Calculated properties

With BLYP, we obtain for C1 Mn3 Zn1 in Pm-3m, no. 221 a mean density of states in a window of roughly ±0.2 eV centred on EF of 0.614 states/eV per atom, a spin polarisation near the Fermi level of -63.07 % and a largest local magnetic moment (spin contribution) of 2.453 μB. Experiment gives C1 Mn3 Zn1 (Pm-3m) an ordered moment of 1.6 μB (cubic, for Mn, ferromagnetic cubic phase, between 233 K and 380 K).
With PBEsol, we obtain for C2Si3 in Imm2 a mean density of states in a window of roughly ±0.2 eV centred on EF of 0.319 states/eV per atom.
With PBEsol, we obtain for As2 In3 in R-3m, no. 166 (using the Sc3As2 cell parameters) a mean density of states in a window of roughly ±0.2 eV centred on EF of 0.424 states/eV per atom.
With PBEsol, we obtain for Ga2 Zr1 in P6/mmm, no. 191 (+4.5% [0001]/[11-20] shear strain) a mean density of states in a window of roughly ±0.2 eV centred on EF of 0.193 states/eV per atom, an E_strained − E_unstrained of 9.728 meV per atom and a shear stress of 3.998 GPa.
Calculations on Ag1 In2 Sc3 in P4/mmm, no. 123 with PBEsol yield a mean density of states in a window of roughly ±0.2 eV centred on EF of 0.858 states/eV per atom, a ħω_p (directional average) of 3.003 eV, a Drude plasma frequency for light polarized in the basal plane of 2.985 eV, a Drude ħω_p (c-axis component) of 3.037 eV, a (ρλ)_avg over directions of 17.40 10⁻¹⁶ Ω m² and a ρ0λ within the basal plane of 18.48 10⁻¹⁶ Ω m².
Calculations on Cu4 Li1 Sc1 in F-43m, no. 216 with BEEF-vdW yield a mean density of states in a window of roughly ±0.2 eV centred on EF of 0.681 states/eV per atom.
Calculations on Hf1 Pt1 Rh1 in Imm2, no. 44 (using the TaRhPt cell parameters) with r2SCAN+SOC yield a mean density of states in a window of roughly ±0.2 eV centred on EF of 0.753 states/eV per atom and an average Fermi velocity of 3.479 10⁵ m/s.
With PBEsol, we obtain for Au1 Ca1 In1 La1 in F-43m, no. 216 a mean density of states in a window of roughly ±0.2 eV centred on EF of 0.625 states/eV per atom, an average Fermi velocity of 4.919 10⁵ m/s, a Hill shear modulus of 19.39 GPa, an E_Hill of 52.22 GPa, an elastic tensor component C11 of 71.10 GPa and an elastic tensor component C12 of 49.59 GPa.
With r2SCAN+D3(BJ), we obtain for TaMoSe3Te in P3m1 a mean density of states in a window of roughly ±0.2 eV centred on EF of 0.464 states/eV per atom.
Calculations on As2 In3 N1 in P3m1, no. 156 (+3% uniaxial deformation along [0001]) with HSE06 yield a mean density of states in a window of roughly ±0.2 eV centred on EF of 0.108 states/eV per atom.
Calculations on B1 N1 Ti2 in Cmcm, no. 63 (+2.25% [100]/[010] shear strain) with r2SCAN+D3(BJ)-ATM yield a mean density of states in a window of roughly ±0.2 eV centred on EF of 0.341 states/eV per atom, an E_strained − E_unstrained of 2.278 meV per atom and a shear stress of 3.349 GPa.
With HISS, we obtain for Au1 In2 in Fm-3m, no. 225 (-0.8% uniaxial deformation along [111]) a mean density of states in a window of roughly ±0.2 eV centred on EF of 0.286 states/eV per atom, an average Fermi velocity of 14.26 10⁵ m/s, an E_strained − E_unstrained of 0.518 meV per atom and a uniaxial tensile stress (negative in compression) of -0.935 GPa.
Calculations on Nb6 Pt1 V1 in Pm-3, no. 200 with PBEsol yield a mean density of states in a window of roughly ±0.2 eV centred on EF of 1.334 states/eV per atom, a Hill shear modulus of 79.13 GPa, an E_Hill of 210.4 GPa, an elastic tensor component C11 of 346.1 GPa, an elastic tensor component C12 of 135.8 GPa and an elastic tensor component C44 of 65.33 GPa.
With r2SCAN, we obtain for Ge2 W1 in I4/mmm, no. 139 a mean density of states in a window of roughly ±0.2 eV centred on EF of 0.207 states/eV per atom, an average Fermi velocity of 4.687 10⁵ m/s, a ħω_p (directional average) of 2.843 eV, a Drude plasma frequency for light polarized in the basal plane of 2.581 eV, a Drude ħω_p (c-axis component) of 3.304 eV and a (ρλ)_avg over directions of 38.48 10⁻¹⁶ Ω m².
With MS-B86bl, we obtain for Al1 Pd1 Sn1 in F-43m, no. 216 a mean density of states in a window of roughly ±0.2 eV centred on EF of 0.318 states/eV per atom and an average Fermi velocity of 10.60 10⁵ m/s.
With WC, we obtain for VInO2 in R-3m a mean density of states in a window of roughly ±0.2 eV centred on EF of 0.867 states/eV per atom, an average Fermi velocity of 1.845 10⁵ m/s, a spin polarisation near the Fermi level of 85.01 % and a largest local magnetic moment (spin contribution) of 1.325 μB.
With LDA, we obtain for Ga5 N4 Sb1 in Imm2, no. 44 (using the Ga5N4As cell parameters) a mean density of states in a window of roughly ±0.2 eV centred on EF of 0.130 states/eV per atom.
With r2SCAN-L, we obtain for Al1 C1 Nb1 Zr1 in P-6m2, no. 187 a mean density of states in a window of roughly ±0.2 eV centred on EF of 0.380 states/eV per atom.
Calculations on ScAu2AgGa2 in P-3m1 with r2SCAN yield a mean density of states in a window of roughly ±0.2 eV centred on EF of 0.462 states/eV per atom, a ħω_p (directional average) of 5.817 eV, a Drude plasma frequency for light polarized in the basal plane of 5.663 eV, a Drude ħω_p (c-axis component) of 6.115 eV, a (ρλ)_avg over directions of 10.64 10⁻¹⁶ Ω m² and a ρ0λ within the basal plane of 10.82 10⁻¹⁶ Ω m².
With r2SCAN, we obtain for Hf2Ge in I4/mcm (+3% uniaxial strain along [100]) (remark: doubtful) a mean density of states in a window of roughly ±0.2 eV centred on EF of 0.309 states/eV per atom.
Calculations on Pd1 Sn1 in P63/mmc, no. 194 with LDA yield a mean density of states in a window of roughly ±0.2 eV centred on EF of 0.449 states/eV per atom and an average Fermi velocity of 8.319 10⁵ m/s.
Calculations on BaCuGe in P63/mmc with r2SCAN yield a mean density of states in a window of roughly ±0.2 eV centred on EF of 0.685 states/eV per atom, a ħω_p (directional average) of 4.375 eV, a Drude plasma frequency for light polarized in the basal plane of 5.169 eV, a Drude ħω_p (c-axis component) of 1.995 eV, a (ρλ)_avg over directions of 15.02 10⁻¹⁶ Ω m² and a ρ0λ within the basal plane of 11.39 10⁻¹⁶ Ω m².
With HSE06, we obtain for As2 In3 S1 in P-3m1, no. 164 a mean density of states in a window of roughly ±0.2 eV centred on EF of 0.154 states/eV per atom, a Hill shear modulus of 38.82 GPa, an E_Hill of 98.80 GPa, an elastic tensor component C11 of 125.2 GPa, an elastic tensor component C12 of 47.44 GPa and an elastic tensor component C13 of 45.32 GPa.
Calculations on Au1 Ga1 Sr1 Zn2 in Imm2, no. 44 (using the SrCuZn2Ga cell parameters) with HSE06 yield a mean density of states in a window of roughly ±0.2 eV centred on EF of 0.403 states/eV per atom.